scandium(III) telluride (Sc2Te3) [P2_1/m] was studied in hybrid DFT (HSE06), where its calculated band gap equals 0.86 eV.

Within hybrid DFT (HSE06), KAgTeF6 [P3] is found to have a calculated band gap of 5.25 eV.

SnNiS [P2_13] was studied in hybrid DFT (HSE06), where its calculated band gap equals 0.13 eV.

SnGe4Se5 [C2/m] was studied in hybrid DFT (HSE06), where its calculated band gap equals 0.00 eV.

Within hybrid DFT (HSE06), cubic K3Bi [Fm-3m] is found to have a calculated band gap of 0.78 eV.

Within hybrid DFT (HSE06), Na3Pu2Cl8 [C2/m] is found to have a calculated band gap of 0.53 eV.

Within hybrid DFT (HSE06), C34H26O4 [P-1] is found to have a calculated band gap of 1.85 eV.

UTl2Cl6 [P2_1/c] was studied in hybrid DFT (HSE06), where its calculated band gap equals 3.27 eV.

Within hybrid DFT (HSE06), CuGd3GeS7 [P6_3] is found to have a calculated band gap of 2.70 eV.

C20H36BrCuN4 [I-4m2] was studied in r²SCAN+rVV10, where its calculated band gap equals 3.77 eV.

CuB2S4O16 [P-1] was studied in hybrid DFT (HSE06), where its calculated band gap equals 4.45 eV.

Sn3CuPd4Ba2 [P-4m2] was studied in DFT (r2SCAN), where its calculated band gap equals 0.00 eV.

niobium oxytrifluoride (NbOF3) [P4_2/mnm] was studied in hybrid DFT (HSE06), where its calculated band gap equals 4.89 eV.

VInMgCl6 [C2] was studied in hybrid DFT (HSE06), where its calculated band gap equals 1.60 eV.

UInLiBr6 [P-31c] was studied in r²SCAN+U, where its calculated band gap equals 1.04 eV.

CoGd3Ge2 [Pnma] was studied in hybrid DFT (HSE06), where its calculated band gap equals 0.00 eV.